Computed values

Task: estimate the r2SCAN result for Nb3S5 (#1).
Answer: cell length a 5.833 Å, b-axis length 7.143 Å, unit-cell parameter c 7.913 Å, crystallographic density D_x 4.961 g/cm³ and avg. NN distance r_NN 2.441 Å

Task: estimate the r2SCAN result for Ag2HgSe3SnTe (#8).
Answer: mean atomic volume 29.5 Å³/atom

Q: What does HSE06 give for MoSe2Te4W2 (#156) (remark: doubtful: it includes the strain energy of another functional's geometry)?
A: The formation enthalpy is -0.29 eV per atom.

Q: What does HSE06 give for PdAgZnAl (F-43m)?
A: The formation enthalpy is -0.48 eV per atom.

Q: What does r2SCAN give for Hg2P2Yb (#164) (remark: doubtful: the average over energy may be far from the value at the Fermi level itself, and can even change the other way)?
A: The electronic density of states near the Fermi level (within about 0.2 eV) is 0.970 states/eV per atom.

Q: What does r2SCANh give for C18H14O2Se2 (#2)?
A: The calculated min. direct gap is 1.776 eV.

Task: estimate the PBEsol result for Gd2CoAl4Ge2 (I4/mmm).
Answer: electronic density of states near the Fermi level (within about 0.2 eV) 0.343 states/eV per atom, degree of spin polarisation around E_F -27.98 % and largest local spin magnetic moment μ_spin 6.811 μB

Q: What does r2SCAN give for Mg3Cd2ZnTe6 (P-4m2) (+0.5% uniaxial strain along [001])?
A: The calculated min. direct gap is 1.996 eV.